interstitial carbon near the 4H-SiC(1-100)/SiO2 interface, in 4H-SiC at 6.2 Å from interface 2, charge-dependent bonding: 1 C + 2 Si (+2), 4 Si (-2) by HISS (remark: one site in one model; shallow levels aren't counted; the defect moves or rebonds away from this site; its depth differs with its charge) → favoured charge state with the Fermi energy at the 4H-SiC VBM 2 e, lowest-formation-energy charge state at the 4H-SiC conduction band minimum -2 e